1. Mg7Sn (Fm-3m): PBEsol (remark: without LO-TO splitting) highest Γ-point phonon frequency 250 cm⁻¹
2. PbBiO2F (P2_1/m), -1.5% axial strain in the [001] direction: r²SCAN unit-cell parameter a 6.597 angstrom, b lattice parameter 3.868 angstrom, c 7.689 angstrom, crystal density 8.508 g/cm³, ⟨dNN⟩ 2.356 angstrom, minimum first-shell distance around O 2.273 angstrom
3. Zr3N2 (R-3m), +2.4% axial strain in the [1-100] direction: OFR2 density of states within about 0.2 eV of the Fermi energy 0.476 states/eV per atom
4. D03-ordered triiron aluminide, (111) plane strained biaxially by +2.4%: HSE06 magnetization M 2.07 μ_B/atom; vs measured: unstrained Fe3Al (Fm-3m): saturation moment per atom 1.3 μB
5. TaAu2Al (P6_3/mmc): r²SCAN ΔEf -0.01 eV per atom
6. ordered In0.75Ga0.25As0.25Sb0.75 (Pm): PET-OMat-S (machine-learned potential) (remark: without LO-TO splitting) highest Γ-point phonon frequency 195 cm⁻¹
7. fluorine (C2/m): r2SCAN+D3(BJ) (remark: doubtful) computed electronic band gap 3.54 eV
8. LuSi2TaO8 (I-4): PET-OMAD-S (machine-learned potential) lowest optical phonon frequency at Γ (imaginary shown as negative) 134.2 cm⁻¹, direction-averaged lattice contribution to the thermal conductivity at room temperature 6.908 W/m·K, κL perpendicular to c at room temperature 8.276 W/m·K, lattice thermal conductivity in the c direction at room temperature 4.173 W/m·K, lattice thermal conductivity (κxx + κyy + κzz)/3 at room temperature with one isotope per element 6.914 W/m·K
9. Na2Li2ZrO4 (C2/m): r²SCAN average volume per atom 12.0 Å^3/atom
10. ordered Ba0.5Ca0.5I0.25Br1.75 (Cm): r2SCAN+D3(BJ) ΔEf -2.49 eV per atom
11. Sr2TiAlO6 (Fm-3m): PBEsol Poisson's ratio (Hill) 0.248, longitudinal wave velocity of the polycrystalline aggregate 7.847 km s⁻¹, transverse acoustic velocity vT in polycrystalline form 4.540 km s⁻¹, θD^el 668.2 K
12. ordered Hf0.5Ti0.5O2 (I-4m2): r2SCANh+SOC computed electronic band gap 3.47 eV; vs measured: Hf0.5Ti0.5O2 (orthorhombic, Pbcn): optical gap 3.42 eV (film, as deposited, indirect allowed transition, XPS Hf:Ti 0.48:0.52, optical absorption)
13. SnAs3 (Pmm2): r²SCAN (remark: doubtful) average Fermi velocity 6.089 10⁵ m/s
14. SrCaSb4 (P-1): PET-OMat-S (machine-learned potential) transverse acoustic velocity vT in polycrystalline form 1.751 km s⁻¹, θD^el 184.6 K
15. Pb2ZnSSe2 (Imm2): PET-MAD-S 1.6 (machine-learned potential) (remark: without LO-TO splitting) highest Γ-point phonon frequency 203 cm⁻¹
16. CuPN2 (I-42d), -3.6% axial strain in the [001] direction: PBEsol E_strained − E_unstrained 8.129 meV per atom, uniaxial stress (tension positive) -7.313 GPa
17. Ba2LaSbO6 (Fm-3m), in the Ba2HoSbO6 lattice: PBEsol lowest optical phonon frequency at Γ (imaginary shown as negative) -153.9 cm⁻¹
18. MgZn2WN4 (I-42m): PET-OMat-S (machine-learned potential) average volume per atom 12.8 Å^3/atom
19. Cd3InGa2Sb3S3 (Cm): r²SCAN directional harmonic mean hole mass ⟨1/mh*⟩⁻¹ 0.113 m0, maximum zone-centre vibrational frequency of the computational cell 299.5 cm⁻¹, mixing enthalpy with respect to R3m CdGaSbS and R3m CdInSbS -0.785 meV per atom
20. V2PtC (R3m): PET-OMat-S (machine-learned potential) incompressibility 223 GPa
21. Ti3C2 (P-3m1): HSE06 computed electronic band gap 0.00 eV
22. ordered BeCd0.5Hg0.5S2 (I-4): DD-r2SCANH computed electronic band gap 3.27 eV
23. SrInAlTe4 (P4/nbm): r²SCAN ΔEf -0.97 eV per atom
24. Ge2C (I-4m2): HISS lowest optical phonon frequency at Γ (imaginary shown as negative) 112.5 cm⁻¹